{"formula": "single gas-phase pair of neutral N and Si atoms", "case": "lowest electronic state found, positive if the Si end is positive", "xc": "scalar-relativistic r2SCAN", "remark": "the basis may hold a barely bound electron too tightly", "dipole at 0.15 Å internuclear separation [D]": -1.91}
{"formula": "gaseous BH2(NHtBu)", "case": "name: (tert-butylamino)borane", "xc": "ωB97M-V without VV10//ωB97X-D3(BJ)", "total dipole moment [D]": 2.10}
{"formula": "gaseous PtCl2(cod)", "case": "cod: 1,5-cyclooctadiene", "xc": "PBE0-D3(BJ)", "permanent dipole moment [D]": 8.44, "highest occupied molecular orbital eigenvalue, ε_HOMO [eV]": -7.23, "calculated E_LUMO − E_HOMO [eV]": 5.55, "ZPE [kJ/mol]": 491.6, "S°_298 [J/(mol K)]": 442, "harmonic frequency of the strongest IR band [cm⁻¹]": 3083}
{"formula": "single gas-phase pair of neutral F and Bi atoms", "case": "lowest electronic state found, positive if the Bi end is positive", "xc": "scalar-relativistic r2SCAN", "dipole at 0.6 Å internuclear separation [D]": -1.25, "dipole at 0.7 Å internuclear separation [D]": -0.46, "dipole at 0.8 Å internuclear separation [D]": -0.76, "dipole at 0.9 Å internuclear separation [D]": -3.59, "dipole at 1 Å internuclear separation [D]": -4.86, "dipole at 1.1 Å internuclear separation [D]": -3.59}
{"formula": "gaseous Sc(C5Me5)3", "xc": "PBE0-D3(BJ)", "permanent dipole moment [D]": 3.37, "highest occupied molecular orbital eigenvalue, ε_HOMO [eV]": -4.84, "calculated E_LUMO − E_HOMO [eV]": 3.66, "ZPE [kJ/mol]": 1753.1, "S°_298 [J/(mol K)]": 915, "harmonic frequency of the strongest IR band [cm⁻¹]": 3026}
{"formula": "gaseous Ir(MeCp)(C4H6)", "case": "C4H6: butadiene", "xc": "PBE0-D3(BJ)", "permanent dipole moment [D]": 1.49, "highest occupied molecular orbital eigenvalue, ε_HOMO [eV]": -5.66, "calculated E_LUMO − E_HOMO [eV]": 5.49, "ZPE [kJ/mol]": 528.4, "S°_298 [J/(mol K)]": 424, "harmonic frequency of the strongest IR band [cm⁻¹]": 3116}
{"formula": "gaseous ZnF(NH2)", "case": "name: amidofluorozinc", "xc": "ωB97M-V without VV10//ωB97X-D3(BJ)", "total dipole moment [D]": 2.60}
{"formula": "single gas-phase pair of neutral P and Se atoms", "case": "lowest electronic state found, positive if the Se end is positive", "xc": "scalar-relativistic r2SCAN", "dipole at 0.2 Å internuclear separation [D]": -0.12, "dipole at 0.25 Å internuclear separation [D]": -0.29, "dipole at 0.3 Å internuclear separation [D]": -3.90, "dipole at 0.35 Å internuclear separation [D]": -0.90, "dipole at 0.4 Å internuclear separation [D]": -1.08, "dipole at 0.45 Å internuclear separation [D]": -1.10}
{"formula": "gaseous Hf(Si(OH)3)CpCl2", "xc": "ωB97X-D3(BJ)", "permanent dipole moment [D]": 2.42}
{"formula": "gaseous Co2(CO)8", "case": "name: dicobalt octacarbonyl", "xc": "ωB97M-V without VV10//ωB97X-D3(BJ)", "total dipole moment [D]": 0.01}
{"formula": "gaseous Sn2Cl4, the dimer of SnCl2", "case": "from the crystal with space group Pnma, 4 formula units per primitive cell", "xc": "rev-vdW-DF2", "total dipole moment [D]": 2.33, "lowest harmonic frequency ω_min [cm⁻¹]": 39}
{"formula": "gaseous CuF2", "case": "name: copper difluoride", "xc": "ωB97M-V without VV10//ωB97X-D3(BJ)", "total dipole moment [D]": 0.00}
{"formula": "gaseous Hf(NCO)4", "xc": "PBE0-D3(BJ)", "permanent dipole moment [D]": 0.00, "highest occupied molecular orbital eigenvalue, ε_HOMO [eV]": -9.08, "calculated E_LUMO − E_HOMO [eV]": 6.93, "ZPE [kJ/mol]": 139.8, "S°_298 [J/(mol K)]": 506, "harmonic frequency of the strongest IR band [cm⁻¹]": 2337}
{"formula": "gaseous Fe(vtms)(CO)4", "case": "vtms: vinyltrimethylsilane", "xc": "PBE0-D3(BJ)", "permanent dipole moment [D]": 1.68, "highest occupied molecular orbital eigenvalue, ε_HOMO [eV]": -6.78, "calculated E_LUMO − E_HOMO [eV]": 5.67, "ZPE [kJ/mol]": 501.6, "S°_298 [J/(mol K)]": 590, "harmonic frequency of the strongest IR band [cm⁻¹]": 2115}
{"formula": "single gas-phase pair of neutral Cl and Cr atoms", "case": "lowest electronic state found, positive if the Cr end is positive", "xc": "scalar-relativistic r2SCAN", "dipole at 1.8 Å internuclear separation [D]": 2.76, "dipole at 2 Å internuclear separation [D]": 3.67}
{"formula": "gaseous BiMe3", "xc": "PBE0-D3(BJ)", "permanent dipole moment [D]": 0.17, "highest occupied molecular orbital eigenvalue, ε_HOMO [eV]": -6.57, "calculated E_LUMO − E_HOMO [eV]": 6.40, "ZPE [kJ/mol]": 281.8, "S°_298 [J/(mol K)]": 369, "harmonic frequency of the strongest IR band [cm⁻¹]": 480}
{"formula": "single gas-phase pair of neutral N and Mg atoms", "case": "lowest electronic state found, positive if the Mg end is positive", "xc": "scalar-relativistic r2SCAN", "dipole at 0.7 Å internuclear separation [D]": 1.28, "dipole at 0.8 Å internuclear separation [D]": 1.28, "dipole at 0.9 Å internuclear separation [D]": 1.30, "dipole at 1 Å internuclear separation [D]": 1.49, "dipole at 1.1 Å internuclear separation [D]": 2.36, "dipole at 1.2 Å internuclear separation [D]": 3.95}
{"formula": "single gas-phase pair of neutral Xe and Tl atoms", "case": "lowest electronic state found, positive if the Tl end is positive", "xc": "scalar-relativistic r2SCAN", "dipole at 2.6 Å internuclear separation [D]": -2.51, "dipole at 2.8 Å internuclear separation [D]": -1.99, "dipole at 3 Å internuclear separation [D]": -1.55, "dipole at 3.25 Å internuclear separation [D]": -1.10, "dipole at 3.5 Å internuclear separation [D]": -0.77}
{"formula": "gaseous ZnH(NMe2)", "case": "name: (dimethylamido)hydridozinc", "xc": "ωB97M-V without VV10//ωB97X-D3(BJ)", "total dipole moment [D]": 0.19}
{"formula": "gaseous PtH(acac)2Cl", "case": "acac: acetylacetonate", "xc": "ωB97X-D3(BJ)", "remark": "a species has a lower, rearranged form", "permanent dipole moment [D]": 5.66}
{"formula": "gaseous Co(C2H4)", "case": "name: (ethylene)cobalt", "xc": "ωB97M-V without VV10//ωB97X-D3(BJ)", "remark": "a ground state's spin is unsure; spin-contaminated", "total dipole moment [D]": 0.80}
{"formula": "single gas-phase pair of neutral Cr and Tc atoms", "case": "lowest electronic state found, positive if the Tc end is positive", "xc": "scalar-relativistic r2SCAN", "dipole at 1.2 Å internuclear separation [D]": -0.63, "dipole at 1.3 Å internuclear separation [D]": -0.63, "dipole at 1.4 Å internuclear separation [D]": -0.42, "dipole at 1.5 Å internuclear separation [D]": -0.26, "dipole at 1.6 Å internuclear separation [D]": -0.24, "dipole at 1.8 Å internuclear separation [D]": -0.38}
{"formula": "gaseous SnH3Me", "xc": "PBE0-D3(BJ)", "permanent dipole moment [D]": 0.78, "highest occupied molecular orbital eigenvalue, ε_HOMO [eV]": -8.41, "calculated E_LUMO − E_HOMO [eV]": 8.12, "ZPE [kJ/mol]": 146.8, "S°_298 [J/(mol K)]": 284, "harmonic frequency of the strongest IR band [cm⁻¹]": 1931}
{"formula": "gaseous W(NEtMe)5", "xc": "PBE0-D3(BJ)", "permanent dipole moment [D]": 1.60, "highest occupied molecular orbital eigenvalue, ε_HOMO [eV]": -3.79, "calculated E_LUMO − E_HOMO [eV]": 2.90, "ZPE [kJ/mol]": 1453.3, "S°_298 [J/(mol K)]": 794, "harmonic frequency of the strongest IR band [cm⁻¹]": 1017}